r²SCAN+rVV10 run on OH-terminated amorphous SiO2 (4.1 OH nm⁻²), reaction O-H* + SiMe2Cl2 → O-SiMe2Cl* + HCl (first ligand exchange), cell area 1.45 nm² (remark: one patch of a glass that a learned potential made; charges from the smooth valence density) finished: Bader partial charge q of the Si reaction center in the transition state = 2.78 e, Bader partial charge q of the Cl reaction center in the transition state = -0.75 e
r²SCAN+rVV10 run on β-Si3N4(0001) with 6.0 Si-H and 6.0 NH per nm², etch step (*N)2(*NH)SiH + HF(g) + HF(g) → (*N)2SiHF···*NH2 + HF(g) (HF adding across the Si-N back bond (to *NH), with a second HF as the proton's relay), 1.50 nm² cell (remark: charges from the smooth valence density) finished: QTAIM charge of the reacting Si atom in the transition state = 2.97 e, QTAIM charge of the reacting N atom in the transition state = -1.78 e